Task: estimate the DD-PBE0 on HSE06 geometries result for the Au$_{\mathrm{Si}}$–Mn$_{\mathrm{i}}$ complex in diamond cubic silicon (charge -1, spin 5/2, about C3v symmetry, nucleus: Si with 3 Si at 2.33 to 2.39 Å, 1 Au at 2.43 Å and 1 Mn at 2.76 Å, 2.76 Å from the atom with the most spin, mean of 3 alike) (remark: sensitive to the k-mesh; rough, as it's sensitive to the k-mesh; the isotropic part lacks core polarization).
Answer: isotropic hyperfine interaction with the ²⁹Si nucleus -6.35 MHz and A$_{dip}$(²⁹Si) (A∥ = A$_{iso}$ + 2A_dip) -1.71 MHz

Q: What does r²SCAN give for an extra Sn atom in PSG with P:Si = 1:8 (q = 0, mean over supercells) (remark: the glass is a bond-switching model)?
A: The Bader net charge q$_B$ of Sn at the initial site of the migration path is 1.48 e, the net spin moment at the initial site of the migration path is 0.0 Bohr magnetons, the first-neighbor distance of Sn at the starting point of the migration path is 2.03 Å and the distortion energy of the amorphous matrix in the initial state of migration is 6.65 eV.

Task: estimate the r²SCAN result for the La$_{\mathrm{Al}}$–Si$_{\mathrm{Al}}$ complex in sapphire (alumina) (charge -1, C1 symmetry, atom: the defect's Si, with 3 O as neighbours).
Answer: ω$_E$ (stiffest axis, all other atoms clamped) 600 1/cm, Einstein wavenumber along the intermediate principal axis (all other atoms fixed) 565 1/cm and lowest principal Einstein frequency of the atom with the rest of the lattice held fixed 513 1/cm

Q: What does G0W0@ωB97X-D3(BJ)//ωB97X-D3(BJ) give for gaseous In(vinyl) (name: vinylindium)?
A: The BE of occupied level 1 (levels counted from the highest, degeneracies grouped) is 7.8 eV.

Q: What does rev-vdW-DF2 give for an adlayer of MeCp on Al-terminated D023-ZrAl3(110) (2.45 nm² surface supercell) (remark: lies above a mixture of thinner and denser layers in rev-vdW-DF2)?
A: The surface work function at 3.3 adsorbates/nm² is 3.83 eV and the adsorbate Bader charge, averaged over the adlayer, at 3.3 adsorbates/nm² is -0.77 e.

Task: estimate the rev-vdW-DF2//r2SCAN+rVV10 result for the reaction Cu(SMe2)* + 2 Cl* → Cu vacancy + CuCl2(SMe2)(g) at a top Cu atom (originally bonded to 4 Cl) on CuCl$_2$(001) slab (surface unit cell of 1.67 nm²) (remark: not checked against measurements; a lower magnetic state may exist; a state may be metastable; its electronic state is in doubt).
Answer: energy change on desorption of the etch product 2.22 eV

Q: What does a mean-field microkinetic model on optB88-vdW//rev-vdW-DF2 (worse than guessing on published processes) give for thermal ALD of NiAl on Al-terminated NiAl(100) from Ni(CH2CHCH2)Cp, then Al(CH3CH(CH2)CH3)3 (doses: 10 Pa for 2 s then 100 Pa for 10 s, with 5 s purges) (remark: this model missed its lab check; growth from the precursor alone may be false; the precursor already loosens a ligand as it lands; the model has no sink for the precursor's carbon, so any that stays limits growth; growth, off the film's composition, with solid C favoured; the amount may depend on the film's assumed reach; the co-reactant alone keeps depositing its own metal)?
A: The net Al loading per cycle at T = 400 °C is 5.0 atoms/nm² and the net Ni loading per cycle at T = 400 °C is 3.3 atoms/nm².

Q: What does RPBE//rev-vdW-DF2 give for the reaction HCHO* → HCO* + H* on Ru(0001) precovered with 2.9 tmm per nm² (1.02 nm² cell, tmm: trimethylenemethane)?
A: The ΔE$_{TS}$ relative to the clean surface (gas-phase reference for both) is 0.86 eV.

Task: estimate the RPBE on r2SCAN+rVV10 geometries result for a Pca2_1 HfO$_2$(001) ferroelectric capacitor with Si-terminated NiSi$_2$(001) electrodes under short-circuit boundary conditions (monodomain ferroelectric 8 cation layers thick, NiSi$_2$ (CaF2 structure) constrained to its in-plane lattice, abrupt interfaces, polarization with respect to Fm-3m fluorite) (remark: not checked against measurements; the electrode is strained by up to 6.7%; an electrode reconstructed).
Answer: out-of-plane electric field E$_{film}$ (negative if opposed to the polarization P) -0.7 MV/cm

Q: What does HSE06-D3(BJ)//r2SCAN+rVV10 give for the etch step (*Ge)(*GeH)GeBr2 + HBr(g) → (*Ge)GeBr3 + *GeH2 (HBr breaking the Ge-Ge chain bond; once the site has reacted with 1 HBr) on H/Ge(110) at a coverage of one H on every top-layer Ge atom (1.36 nm² supercell) (remark: r2SCAN+rVV10 missed its lab check on barriers; other bonds change too)?
A: The activation energy E$_a$ with respect to the adsorbed reactant state is 1.44 eV, the ΔE‡ measured from the separated reactants is 1.15 eV, the backward barrier is 1.01 eV and the overall activation barrier ΔE‡ (largest uphill difference between any state and a subsequent one) is 1.44 eV.

Task: estimate the optB88-vdW//rev-vdW-DF2 result for the reaction Ir(Me-amd)(CO)2* → Ir(CO)2* + Me-amd* on Ir(111) precovered with 7.4 O per nm² (1.61 nm² cell, Me-amd: N,N'-dimethylacetamidinate) (remark: the same calculation in rev-vdW-DF2 missed its lab check on clean surfaces' barriers; DFT didn't follow the whole path; it binds differently on the clean surface).
Answer: ΔE$_{TS}$ relative to the clean surface (gas-phase reference for both) 1.70 eV

Q: What does PBEsol ΔSCF on r2SCAN+rVV10 geometries give for a C atom (bonded to H, N and C, and to C of the surface; one of 2 alike) of intact adsorbed pyridine on bare 4H-polytype SiC(11$\bar{2}$0) (adsorbed at a surface density of 0.93 × 10¹⁴ per cm²) (remark: not checked against measurements)?
A: The core-level C 1s binding-energy shift relative to C bonded to H, N and C in gaseous pyridine is -0.35 eV.

Q: What does B3LYP-D4/C-PCM give for Si cluster model SiH(SiH$_3$)$_2$-H undergoing Si-H oxidation by aqueous HO$_2$⁻ (stepwise oxidation mechanism, 2 additional explicit waters, etchant concentration 1 mol/L) (remark: this method missed its lab check)?
A: The G(top) − G(bottom) at 25 °C for the two points that set the ωB97M-V barrier is 86.2 kJ/mol.

Q: What does HISS give for the point defect Sb$_{\mathrm{B}}$ in cubic boron arsenide (M$_{tot}$ = 0 μ_B at q = +2, M$_{tot}$ = 1 μ_B at q = +1) (remark: this method missed its lab check)?
A: The (2+/+) charge transition level above the VBM is 1.35 eV and the (2+/+) charge transition level below the CBM is 0.80 eV.

Task: estimate the GGA-PBEsol result for B at the coincidence interface of Cu(111) with Ta-terminated WC-type TaN(0001) (one solute atom per 0.66 nm², matched at 4:3 surface cells, rotated by 30°, TaN strained by -0.6% and -0.6%) (remark: not checked against measurements; an idealized interface, with no sites tried inside the TaN).
Answer: segregation energy at the most stable site, relative to an interstitial site in bulk Cu (negative = favorable segregation) -1.41 eV

Task: estimate the DFT-LDA result for a periodically repeated stack of (100)-oriented TiO$_2$ and ZrO$_2$ layers on a common anatase lattice (3/1 superlattice, fully relaxed, space group P21/m, axes of the ideal anatase cell) (remark: not checked against measurements).
Answer: unit cell parameter a 3.785 Å, unit-cell dimension b 3.783 Å, unit cell parameter c 9.837 Å, V$_{cell}$/Z 35.20 Å³ and largest cell-angle deviation Δθ$_{max}$ from 90° 1.3 deg

Q: What does r2SCAN+rVV10 give for an individual gallium adatom on the surface of monolayer 1T-PtS$_2$ (remark: this method missed its lab check on barriers; may depend on the cell and k-mesh)?
A: The lowest hopping diffusion barrier is 0.124 eV.

Q: What does r²SCAN give for the Na$_{\mathrm{Ca}}$–H$_{\mathrm{i}}$ complex in alpha-calcium fluoride (lowest-energy configuration for each charge state) (remark: one charge would lose its carrier to a band; not checked against measurements)?
A: The (+/0) charge transition level above the VBM is -0.19 eV, the linear pressure coefficient of ε(+1/0) − E$_{VBM}$ is -15 meV/GPa and the linear pressure coefficient of E$_{CBM}$ − ε(+1/0) is 82 meV/GPa.

Task: estimate the r²SCAN result for an O atom (bonded to 4 Zn; 3.48 Å from the defect) at interstitial H (charge -1; as a hydroxyl; nearest metals Zn at 2.4 Å, Zn at 2.5 Å, Zn at 2.5 Å, Zn at 2.8 Å and Zn at 3.1 Å) in amorphous Ga-Zn oxide (Ga:Zn = 1:5) (remark: such values missed their lab check; a learned potential made the glass; it may ionize in a larger cell; metals trap two of the electrons, and in HSE06 such forms are almost never as stable as charge +1).
Answer: ¹⁷O quadrupolar coupling constant C_Q -1.91 MHz and quadrupolar asymmetry parameter η$_Q$ 0.72

Task: estimate the r2SCAN+rVV10 result for one H2 molecule in amorphous HfAl$_2$O$_5$ network (at one cell's bottleneck, in a ring of 3 Al, 2 Hf and 5 O atoms, centred 1.85 Å from the nearest atom of the undisturbed glass, closest contact H to O 1.79 Å, at the transition state) (remark: a learned potential made the glass; for the intact gas, which may also react with the glass).
Answer: net AIM charge on the molecule -0.04 e, molecular bond length d 0.739 Å, Δr$_{max}$ of the host atoms 0.35 Å and host strain energy 0.38 eV

Q: What does HSE06 at r2SCAN's lattice give for Mg on Ga's site next to interstitial Be in wurtzite GaN (space group P63mc) (charge +1, Cs symmetry, local vibrational mode: the highest of 8)?
A: The mode frequency (harmonic) is 873 1/cm.

Task: estimate the harmonic transition-state theory on RPBE//rev-vdW-DF2 result for the reaction Co(acac)3* → Co(acac)2* + acac* on Si-terminated CoSi2(111) precovered with 2.0 acac per nm² (1.49 nm² cell, acac: acetylacetonate) (remark: the surface itself rearranges; a lower path may have been missed; DFT didn't follow the whole path; may be too fast, as any rise to the separated fragments isn't counted).
Answer: log₁₀ of the reaction probability per gas-surface collision at 300 °C, without blocking by the layer -45.4

Q: What does DD-RSH-CAM give for the point defect Ta$_{\mathrm{In}}$ in InAlP$_2$ (space group P$\bar{4}$m2, #115) (remark: spin-orbit coupling matters here, and is left out; less sure for a partly filled d or f shell; a charge may not be stable)?
A: The (0/−) charge transition level above the VBM is 2.32 eV and the (0/−) charge transition level below the CBM is 0.06 eV.

Q: What does HSE06 on r2SCAN geometries give for an O atom (bonded to 1 In and 3 Zn; 3.08 Å from the defect) at an O vacancy (charge +2; the missing O was bonded to 2 In and 2 Zn; nearest metals Zn at 2.1 Å, In at 2.2 Å, In at 2.3 Å, Zn at 2.4 Å and Zn at 3.2 Å) in amorphous In-Ga-Zn-O (In:Ga:Zn = 5:1:6) (remark: such values missed their lab check; a learned potential made the glass; the sign means little, as η is near 1)?
A: The ¹⁷O quadrupolar coupling constant C_Q is -1.69 MHz.